DFT-PBEsol gives TaMn2 (P63/mmc) a DOS near E_F (about ±0.4 eV) of 1.418 states/eV per atom and a degree of spin polarisation around E_F of 0.08 %.

DFT-PBEsol predicts that Fe3NiSi (P213) has a DOS near E_F (about ±0.4 eV) of 0.928 states/eV per atom, a degree of spin polarisation around E_F of -27.49 % and a highest spin moment of any atom of 2.126 Bohr magnetons.

DFT-PBE predicts that CrAuTe2 (P-3m1, trigonal) has a DOS near E_F (about ±0.4 eV) of 0.405 states/eV per atom and a highest spin moment of any atom of 3.065 Bohr magnetons.

SCAN gives Cr2AgTe4 (Fd-3m) a DOS near E_F (about ±0.4 eV) of 0.267 states/eV per atom, a degree of spin polarisation around E_F of 23.15 % and a highest spin moment of any atom of 3.204 Bohr magnetons.

vdW-DF2 predicts that WC (P6_3mc, hexagonal) has a DOS near E_F (about ±0.4 eV) of 0.555 states/eV per atom.

PBE+D3(BJ) gives MoW2NbSe8 (Imm2, orthorhombic) (at 4.5 GPa) (remark: doubtful) a DOS near E_F (about ±0.4 eV) of 0.270 states/eV per atom.

DFT-PBE predicts that NiFe3Na3O8 (R-3m, rhombohedral) (remark: doubtful) has a DOS near E_F (about ±0.4 eV) of 0.526 states/eV per atom, a degree of spin polarisation around E_F of -97.59 % and a highest spin moment of any atom of 1.178 Bohr magnetons.

optB88-vdW predicts that NbMo3S5Se3 (P3m1, trigonal) has a DOS near E_F (about ±0.4 eV) of 0.261 states/eV per atom.